When a metal with a share of the trapped electrons at an O vacancy (charge 0) in amorphous Ga-Zn oxide (Ga:Zn = 1:5) is calculated with HSE06 on r²SCAN geometries (remark: such values missed their lab check; a learned potential made the glass), the mean abs(C_Q) of ⁷¹Ga for 17 sites with Ga as that atom is 18.6 MHz, the minimum magnitude of C_Q(⁷¹Ga) over 17 such Ga sites is 9.4 MHz, the maximum magnitude of C_Q(⁷¹Ga) over 17 such Ga sites is 31.2 MHz and the 1σ variability of the ⁷¹Ga QCC magnitude (C_Q) among 17 Ga sites is 5.7 MHz.

When a rearranged form of bare monoclinic ZrO2(001), after replacing 5.6 O per nm² by 2 Cl each (1.07 nm² cell) is calculated with r²SCAN+rVV10 (remark: a rebuilt layer, which a real surface needn't reach; from a provisional projection), the mean ICOHP of the intact Zr–O back bonds before modification, for surface Zr bonded to 2 Cl of the added atoms is -4.15 eV and the average Zr-O back-bond ICOHP after surface modification (unbroken bonds, surface Zr with 2 added Cl) is -4.41 eV.

We ran G0W0@ωB97X-D3(BJ)//ωB97X-D3(BJ) on gaseous Nb(NMe2)2 (name: bis(dimethylamido)niobium) (remark: not checked against measurements) and found that its binding energy of the occupied level numbered 1 from the HOMO, degenerate sets counted once is 6.0 eV, its binding energy of the occupied level numbered 2 from the HOMO, degenerate sets counted once is 6.3 eV, its binding energy of the occupied level numbered 3 from the HOMO, degenerate sets counted once is 6.4 eV, its binding energy of the occupied level numbered 4 from the HOMO, degenerate sets counted once is 8.2 eV, its binding energy of the occupied level numbered 5 from the HOMO, degenerate sets counted once is 8.7 eV and its binding energy of the occupied level numbered 6 from the HOMO, degenerate sets counted once is 10.9 eV.

We ran r²SCAN+rVV10 on a shorted capacitor of wurtzite Al0.67Sc0.33N (0001) between Mo(110) electrodes (8 cation planes thick, ordered alloy with zigzag chains of the rarer cation, bcc Mo strained to fit the film, single domain, with 1/3 F added for each outermost cation at its top interface, polarized toward the top interface, at the interface that the polarization points toward) (remark: not checked against measurements) and found that its height of the first electrode layer above the film's outermost cations is 2.99 angstrom, its buckling of the first electrode layer is 0.46 angstrom, its σ_Bader (electrode half next to the interface) is -0.54 e/nm², its mean QTAIM charge of the outermost F atoms in the film is -0.82 e, its mean QTAIM charge of the outermost N atoms in the film is -2.22 e and its Δz_max of the film's F beyond its outermost cations is 1.40 angstrom.

We ran rev-vdW-DF2//r²SCAN+rVV10 on W(CO)₆ on clean GaN(10-10) (coverage 1.01 per nm², reacted: split into WC6O5 (on Ga and N) and O (on Ga), 1 C-O bond opened) (remark: not checked against measurements; other products may be lower) and found that its adsorption energy of the reacted state relative to the gas-phase molecule (negative if exothermic) is -3.56 eV.

We ran DD-PBE0 on r²SCAN+rVV10 geometries on perovskite NaTaO3 ((111) film at -2% biaxial strain, space group P21/c) (remark: not checked against measurements) and found that its calculated band gap is 4.64 eV.

We ran DFT (r2SCAN) on hexagonal zinc oxide (ZnO) (P6₃mc, hexagonal) (wurtzite-type, uniaxial tensile stress ∥ [0001] added to a fixed isotropic tension of 2 GPa, cell otherwise relaxed, stress and strain taken from the prestressed state) and found that its enthalpy change ΔH at a tensile strain of 1% is 0.6 meV/atom, its enthalpy change ΔH at a tensile strain of 2.5% is 3.6 meV/atom, its enthalpy change ΔH at a tensile strain of 5% is 14.9 meV/atom, its enthalpy change ΔH at a tensile strain of 7.5% is 34.4 meV/atom, its enthalpy change ΔH at a tensile strain of 10% is 62.0 meV/atom and its enthalpy change ΔH at a tensile strain of 12.5% is 97.5 meV/atom.

We ran DFT (r2SCAN) on Li on Al's site next to Zn on Al's site in wurtzite AlN (P63mc) (in its lowest form at each charge) (remark: the spin is unsure; its two charges lie on unlike sites or axes; not checked against measurements) and found that its (0/-1) acceptor level above the valence band is 0.54 eV, its dε(0/-1)/dP, referenced to the VBM is 0 meV/GPa and its pressure dependence of the (0/-1) level depth below EC, d(EC − ET)/dP is 42 meV/GPa.

We ran rev-vdW-DF2 on Rh(acac)(cod) adsorbed on Rh(211) precovered with 7.3 CO per nm² (1.78 nm² cell, acac: acetylacetonate, cod: 1,5-cyclooctadiene) (remark: this method missed its lab check on clean surfaces) and found that its adsorbate binding energy (negative = attractive) is -2.04 eV and its shift in adsorption energy vs. the clean surface (positive if weaker) is 1.47 eV.

When [Zr(C₄H₄O₄)(OH)₂(H₂O)₂]⁰(aq) (distorted octahedral, singlet, ligand bound by 2 carboxyl O; ligand, in any protonation state: succinate) is calculated with ωB97M-V/SMD//B3LYP-D4 with no outer waters, the Zr partial atomic charge (IAO) is 1.74 e, the intrinsic atomic orbital charge on the succinate ligand is -1.25 e, the mean q_IAO per H₂O ligand is 0.17 e, the IAO charge per coordinated OH group (avg.) is -0.42 e and the most positive IAO partial charge among the hydrogen atoms is 0.446 e.

We ran rev-vdW-DF2 on the band of the C-H stretch of CH3 bonded to N (the lower in wavenumber of 2 such; 3 modes per cell) at the reacting site after the step N-H* + Hf(NMe2)4 → N-Hf(NMe2)3* + HNMe2 on (10-10)-oriented β-Si₃N₄ with 4.5 NH₂ and 4.5 NH surface species per nm² (simulation cell of 1.3 nm²) (remark: such values missed their lab check in r2SCAN+rVV10; the product may have lower forms) and found that its intensity-weighted average harmonic wavenumber is 2808 cm⁻¹.

We ran transition-state theory on r²SCAN+rVV10 on the ligand transfer F* + HI → I* + HF, which hands I to a top Al atom (originally bonded to 2 O and 2 F) on fluorine-passivated α-Al₂O₃(0001) with 10.2 fluorine atoms per nm² (cell area 1.37 nm²) (remark: this method missed its lab check on barriers; a lower path may exist; the products lie above the transition state; the starting site has a lower form) and found that its log10 r (r in s⁻¹ per free site) from the gas phase at 1 Torr, 150 °C is 1.1, its log10 r (r in s⁻¹ per free site) from the gas phase at 1 Torr, 250 °C is 1.3, its log10 r (r in s⁻¹ per free site) from the gas phase at 1 Torr, 350 °C is 1.6, its base-10 logarithm of the forward rate constant in s⁻¹ at 150 °C, with the adsorbed state as the initial state is 7.6, its base-10 logarithm of the forward rate constant in s⁻¹ at 250 °C, with the adsorbed state as the initial state is 8.5 and its base-10 logarithm of the forward rate constant in s⁻¹ at 350 °C, with the adsorbed state as the initial state is 9.1.

We ran DFT-PBEsol on the band of the S-H stretch of SH bonded to Hf and Zn (2 modes per cell) at the reacting site after the step S-H* + HfCl4 → S-HfCl3* + HCl on (110) face of zinc-blende ZnS covered with one H₂S per outermost zinc atom, with one in three molecules dissociated into SH and H (simulation cell of 1.2 nm²) (remark: not checked against measurements; the product may have lower forms) and found that its IIR per cell (E ⊥ surface) is 1.3 km/mol.

We ran DFT (r2SCAN) on the complex formed by a H interstitial and substitutional Y on the Ge site in alpha-quartz germanium dioxide (P3₁21, trigonal) (charge 0, C1 symmetry, local vibrational mode: the 4th highest of 4, mostly of atoms other than the defect's H, in a phonon gap) and found that its mode kinetic energy fraction on O at 0.98 Å from the defect's H is 0.67, its squared amplitude of the normalized mass-weighted eigenvector on an Y atom close to the defect is 0.07, its squared amplitude of the normalized mass-weighted eigenvector on a Ge atom close to the defect is 0.06 and its fractional contribution of the defect's hydrogen atom to the kinetic energy of the mode is 0.04.

We ran LAK on r²SCAN geometries on an H atom (neighbours Ga at 1.67 Å (which has 3 O), Ga at 1.68 Å (3 O); nearest O at 2.65 and 2.77 Å) at an O vacancy holding two H (charge 0; as two H on metals; the missing O was bonded to 2 Ga and 1 Zn; nearest metals Ga at 1.8 Å, Ga at 1.9 Å, Zn at 2.5 Å, Ga at 2.6 Å and Zn at 3.2 Å) in amorphous indium gallium zinc oxide with an atomic ratio of In:Ga:Zn = 1:3:6 (remark: such values missed their lab check, which had only other elements; a learned potential made the glass) and found that its ²H QCC (C_Q) is 0.088 MHz and its asymmetry parameter of the nuclear quadrupole interaction is 0.26.

When the 8-formula-unit perovskite BaZrO₃ cell containing 2 Gd in place of Ba and 1 vacant Ba site (most favourable arrangement found, vanishing stress tensor, Pmm2, pseudocubic setting a ≤ b ≤ c, single domain at 0 K, mechanically clamped) is calculated with DFT-PBEsol (remark: the same calculation in r2SCAN+rVV10 missed its lab check; the cell is polar, so this may be a frozen ferroelectric's response), the orientationally averaged static dielectric constant is 32.5, the a-axis static dielectric constant is 30.8, the total (electronic + ionic) dielectric constant along b is 31.8 and the c-axis static κ is 35.0.